adsorbed Mo monomer on a pseudomorphic Pd double layer on W(110)
functional: r²SCAN+rVV10
remark: probably depends on the cell's size; the added element's arrangement is assumed
minimum adatom–Pd distance at the TS of the lowest-barrier hop: 2.31 Å
z_TS − z_top(clean) for the lowest-barrier hop: 0.50 Å
QTAIM (Bader) charge at the saddle point of the lowest-barrier hop: 0.95 e
abs(m_s) of the adatom from Hirshfeld partitioning, saddle point of the lowest-barrier hop: 1.40 Bohr magnetons